Calculated properties

When interstitial phosphorus diffusion in RhAl intermetallic [Pm-3m] (P_P2 = 1 bar, hypothetical dilute solution with compound formation suppressed) is calculated with PBEsol + harmonic transition-state theory on rescaled r2SCAN geometries and vibrations (remark: not checked against measurements; the small cell strains the interstitial, raising its energy; the small cell strains the saddle, raising its energy), the log10 of the permeability in atoms/(m s) (100 °C) is -49.0, the log10 of the permeability in atoms/(m s) (400 °C) is -19.3 and the log10 of the permeability in atoms/(m s) (800 °C) is -5.4.

We ran PBEsol + harmonic transition-state theory on rescaled r2SCAN geometries and vibrations on N migration by the interstitial mechanism in RuO2 [P42/mnm] (at rest N takes a site of O and pushes that atom out, under 1 bar each of NH3 and H2, as if the solution stayed dilute and no compound formed) (remark: not checked against measurements; run without spin, though r2SCAN would give the crystal moments) and found that its log10 of the permeability in atoms/(m s) (100 °C) is -54.2, its log10 of the permeability in atoms/(m s) (400 °C) is -19.3 and its log10 of the permeability in atoms/(m s) (800 °C) is -2.9.

When interstitial bromine diffusion in Ru₂Al₃ intermetallic [I4/mmm] (fastest diffusion direction, in the (001) plane, p(HBr) = p(H₂) = 1 bar, assuming a dilute solution and no compound formation) is calculated with PBEsol + harmonic transition-state theory on rescaled r2SCAN geometries and vibrations (remark: not checked against measurements; the small cell strains the interstitial, raising its energy; the small cell strains the saddle, raising its energy; reaching this path from the most stable site may cost more), the log10 of the permeability in atoms/(m s) (100 °C) is -95.3, the log10 of the permeability in atoms/(m s) (400 °C) is -45.4 and the log10 of the permeability in atoms/(m s) (800 °C) is -22.2.

When interstitial sulfur diffusion in Ta [Im-3m] (H₂S and H₂ partial pressures of 1 bar each, dilute-solution approximation, compound formation neglected) is calculated with r2SCAN + harmonic transition-state theory (remark: not checked against measurements; beyond the dilute limit, so only a formal value), the log10 of the permeability in atoms/(m s) (100 °C) is 6.6, the log10 of the permeability in atoms/(m s) (400 °C) is 12.4 and the log10 of the permeability in atoms/(m s) (800 °C) is 15.2.